{"compound": "bare Ir(111) surface", "system": "ordered monolayer of the alkyne C6H10 (R-C≡CH → RCC* + ½ H2, R = butyl), grafting density 3.93 molecules/nm², 1 per simulation cell", "method": "BEEF-vdW on rev-vdW-DF2 geometries", "remark": "this kind of calculation missed its lab check; such changes were mostly too negative", "change in work function on coating [eV]": -1.75}
{"compound": "bare Al(111) surface", "system": "ordered monolayer of C6H6O (R-OH → RO* + ½ H2, R = phenyl), grafting density 4.84 molecules/nm², 2 per simulation cell", "method": "optB88-vdW on rev-vdW-DF2 geometries", "remark": "this kind of calculation missed its lab check; such changes were mostly too negative; noisy by about 0.05 eV; a thicker slab binds a little more weakly", "change in work function on coating [eV]": -0.23}
{"compound": "bare Ni(111) surface", "system": "ordered monolayer of the phosphonic acid C8H19O3P (R-PO(OH)2 → RPO3* + H2, R = octyl), grafting density 4.81 molecules/nm², 1 per simulation cell", "method": "r²SCAN+rVV10 on rev-vdW-DF2 geometries", "remark": "this kind of calculation missed its lab check; such changes were mostly too negative", "change in work function on coating [eV]": -0.97}
{"compound": "bare (110) surface of RuO2", "system": "ordered monolayer of the phosphonic acid C12H27O3P (R-PO(OH)2 → RPO3H* + H*, R = dodecyl, H* on a surface anion), grafting density 2.55 molecules/nm², 1 per simulation cell", "method": "r²SCAN+rVV10 on rev-vdW-DF2 geometries", "remark": "this kind of calculation missed its lab check; r2SCAN+rVV10's magnetism here may be an artefact; such changes were mostly too negative; without spin, though the layer may be magnetic", "change in work function on coating [eV]": -0.87}
{"compound": "bare Pt(111) surface", "system": "ordered monolayer of the thiol C2H6S (R-SH → RS* + ½ H2, R = ethyl), grafting density 3.75 molecules/nm², 1 per simulation cell", "method": "optB88-vdW on rev-vdW-DF2 geometries", "remark": "this kind of calculation missed its lab check; such changes were mostly too negative; noisy by about 0.05 eV", "change in work function on coating [eV]": -2.07}
{"compound": "adsorbate-free monoclinic WO3(001) surface", "system": "ordered monolayer of the carboxylic acid C12H25NO2 (R-COOH → RCOO* + H*, R = 11-aminoundecyl, H* on a surface anion), grafting density 1.84 molecules/nm², 1 per simulation cell", "method": "rev-vdW-DF2", "remark": "this kind of calculation missed its lab check; such changes were mostly too negative; protons moved, so the layer isn't quite the equation's product", "change in work function on coating (the step in the vacuum level, with no band bending) [eV]": -0.92}
{"compound": "bare (10-10) surface of GaN", "system": "ordered monolayer of the amine C10H6F17N (R-NH2 → RNH2*, R = 1H,1H,2H,2H-perfluorodecyl), grafting density 2.03 molecules/nm², 1 per simulation cell", "method": "optB88-vdW on rev-vdW-DF2 geometries", "remark": "this kind of calculation missed its lab check; such changes were mostly too negative; protons moved, so the layer isn't quite the equation's product", "change in work function on coating (the step in the vacuum level, with no band bending) [eV]": -0.31}
{"compound": "uncovered (0001) surface of the hexagonal phase of La2O3", "system": "ordered monolayer of the thiol C4H10S (R-SH → RS* + H*, R = butyl, H* on a surface anion), grafting density 2.99 molecules/nm², 2 per simulation cell", "method": "r²SCAN+rVV10 on rev-vdW-DF2 geometries", "remark": "this kind of calculation missed its lab check; such changes were mostly too negative; includes a rearrangement of the surface", "change in work function on coating (the step in the vacuum level, with no band bending) [eV]": -0.39}
{"compound": "bare Rh(111)", "system": "ordered monolayer of the thiol C11H25NS (R-SH → RS* + ½ H2, R = 11-aminoundecyl), 4.02 molecules per nm², 1 per cell", "method": "rev-vdW-DF2", "remark": "this kind of calculation missed its lab check; such changes were mostly too negative", "change in work function on coating [eV]": -2.55}
{"compound": "clean rutile GeO2(110)", "system": "ordered monolayer of the thiol C6H6S (R-SH → RS* + H*, R = phenyl, H* on a surface anion), grafting density 2.8 molecules/nm², 1 per simulation cell", "method": "r²SCAN+rVV10 on rev-vdW-DF2 geometries", "remark": "this kind of calculation missed its lab check; sensitive to the slab's thickness; such changes were mostly too negative", "change in work function on coating (the step in the vacuum level, with no band bending) [eV]": -1.66}
{"compound": "bare W(110) surface", "system": "ordered monolayer of the carboxylic acid C12H24O3 (R-COOH → RCOO* + ½ H2, R = 11-hydroxyundecyl), grafting density 4.04 molecules/nm², 2 per simulation cell", "method": "r²SCAN+rVV10 on rev-vdW-DF2 geometries", "remark": "this kind of calculation missed its lab check; such changes were mostly too negative; a carboxylate has bent over, and binds through its carbon too", "change in work function on coating [eV]": -2.15}
{"compound": "bare tetragonal SrTiO3(001), TiO2-ended", "system": "ordered monolayer of the alcohol C18H38O (R-OH → RO* + H*, R = octadecyl, H* on a surface anion), grafting density 4.95 molecules/nm², 3 per simulation cell", "method": "r²SCAN+rVV10 on rev-vdW-DF2 geometries", "remark": "this kind of calculation missed its lab check; such changes were mostly too negative; protons moved, so the layer isn't quite the equation's product", "change in work function on coating (the step in the vacuum level, with no band bending) [eV]": -0.82}